Computed values

Mg2CuGaSe4 [#121]
functional: DFT (r2SCAN)
static εr: 8.5

K2TlVSe4 [#121], P = 1 GPa
functional: DFT (r2SCAN)
static εr: 12.9

CsIrTe2 [#166], +2.25% [0001] uniaxial strain, lateral dimensions fixed
functional: DFT (r2SCAN)
static εr: 13.7

Ga3ScO6 [#148]
functional: DFT (PBEsol)
static εr: 36.1

Mg2Cd3Te5 [#119], uniaxially strained by +2.4% along [100]
functional: r2SCAN+D4
static εr: 9.1

MgSnSeO6 [#149]
functional: DFT (r2SCAN)
static εr: 11.0

BaHOI [#186], P = 1.5 GPa
functional: DFT (r2SCAN)
static εr: 6.8

Ga5P4Sb [#44]
functional: DFT (PBEsol)
remark: doubtful
static εr: 14.2